Calculated properties

Within revTPSS, a neutral nitrogen-site vacancy (V_N) (next to 3 In and 3 Sc) in trigonal GaInScN₃ (P3m1, trigonal) (24-atom supercell, referenced to the pure elements) (remark: doubtful: it includes the strain energy of another functional's geometry) is found to have a defect formation energy of 2.72 eV. A neutral selenium-site vacancy (V_Se) (site 4 of 6) in a sheet of BiSb₃Se₆ (20-atom supercell, referenced to the pure elements) was studied in DFT (PBEsol), where its defect formation energy equals 1.86 eV. A neutral Sn vacancy in GeSi2C2Sn (P3m1) (24-atom cell, from the pure elements) was studied in DFT (PBEsol), where its defect formation energy equals 3.74 eV. A neutral aluminum-site vacancy (V_Al) in trigonal AlInScN₃ (P3m1, trigonal) (24-atom supercell, referenced to the pure elements) was studied in DFT (PBE), where its defect formation energy equals 7.04 eV. Within SevenNet-0 (machine-learned potential), a neutral indium-site vacancy (V_In) (site 1 of 3) in rhombohedral AlIn₅N₆ (R3, rhombohedral) (24-atom supercell, referenced to the pure elements) is found to have a defect formation energy of 5.61 eV. Within TPSS, a neutral carbon antisite on the silicon site (C_Si) in hexagonal NbSiC₂ (P6₃mc, hexagonal) (32-atom supercell, referenced to the pure elements) (remark: doubtful: it includes the strain energy of another functional's geometry) is found to have a defect formation energy of 4.05 eV. Within rSCAN, a neutral selenium antisite on the tellurium site (Se_Te) in monoclinic Ge₃SSeTe (Cm, monoclinic) (24-atom supercell, referenced to the pure elements) (remark: doubtful: it includes the strain energy of another functional's geometry) is found to have a defect formation energy of -0.43 eV. Within r2SCAN+D3(BJ), a neutral Pt vacancy (next to 6 Te) in PtSTe (P-3m1) (24-atom cell, from the pure elements) is found to have a defect formation energy of 1.68 eV. A neutral Te vacancy (site 3 of 6) in BiSb3Te6 (Cm) (30-atom cell, from the pure elements) was studied in PBE+D3(BJ), where its defect formation energy equals 1.87 eV. A neutral cerium-site vacancy (V_Ce) in rhombohedral ZrCeO₂S₂ (R3m, rhombohedral) (24-atom supercell, referenced to the pure elements) was studied in PBE+D3(BJ), where its defect formation energy equals 6.71 eV. A neutral titanium-site vacancy (V_Ti) in tetragonal Ti₂SrBaO₆ (P4/mmm, tetragonal) (30-atom supercell, referenced to the pure elements) was studied in MACE-MPA-0 (machine-learned potential), where its defect formation energy equals 13.75 eV. A neutral nitrogen-site vacancy (V_N) in rhombohedral NbTaCN (R3m, rhombohedral) (28-atom supercell, referenced to the pure elements) was studied in DFT (PBEsol), where its defect formation energy equals 1.57 eV. A neutral carbon-site vacancy (V_C) in tetragonal CSi₃ (P-4m2, tetragonal) (32-atom cell, Si-rich growth conditions) was studied in DFT (PBEsol), where its defect formation energy equals 1.85 eV. Within DFT (PBEsol), a neutral cobalt-site vacancy (V_Co) in monoclinic Al₈Co₄Hf (C2/m, monoclinic) (26-atom supercell, referenced to the pure elements) is found to have a defect formation energy of 1.93 eV. Within PET-OMat-S (machine-learned potential), a neutral sulfur-site vacancy (V_S) (site 2 of 2) in trigonal Zn₂SeS (P3m1, trigonal) (32-atom supercell, referenced to the pure elements) is found to have a defect formation energy of 3.53 eV. Within PET-MAD-S 1.6 (machine-learned potential), a neutral aluminum-site vacancy (V_Al) (next to 8 Al, 2 Nb and 2 Ti) in monoclinic Al₆NbTi (C2/m, monoclinic) (24-atom supercell, referenced to the pure elements) is found to have a defect formation energy of 2.24 eV.